Computed values

| crystal | space group | case | theory | remark | result |
|---|---|---|---|---|---|
| tetragonal CdSiN2 | I-42d, tetragonal | under biaxial strain of -2.4% in the (001) plane | r2SCAN | - | hole mass (harmonic mean over directions) 1.026 m_e; energy relative to the unstrained cell 10.06 meV/atom; mean in-plane stress, positive in tension -5.723 GPa |
| trigonal CaZn2O3 | P3m1, trigonal | at a pressure of 12 GPa | GLLB-SC | doubtful | hole mass (harmonic mean over directions) 1.265 m_e |
| monoclinic ordered ZnS0.5Se0.5 | Cm, monoclinic | ε_[100] = +1%, uniaxial | PBEsol | - | hole mass (harmonic mean over directions) 0.345 m_e; energy relative to the unstrained cell 0.501 meV/atom; uniaxial stress, positive in tension 0.843 GPa |
| C6H18I2N2Pd | C2/m | - | rVV10 | doubtful | hole mass (harmonic mean over directions) 1.830 m_e |
| rhombohedral SnGeSc4S8 | R3m, rhombohedral | lattice fixed to that of SnGeSc4Se8 | PBEsol | - | hole mass (harmonic mean over directions) 0.985 m_e |
| hexagonal SrHOCl | P6_3mc, hexagonal | - | mBEEF | doubtful | hole mass (harmonic mean over directions) 7.122 m_e |
| CrO | P42/mmc | -2.4% biaxial strain in the (001) plane, other dimensions held | PBEsol | doubtful: the gap is so narrow that the bands may be inverted | hole mass (harmonic mean over directions) 5.797 m_e |
| Pb3CdTe4 | Amm2 | - | LDA | doubtful | hole mass (harmonic mean over directions) 0.166 m_e |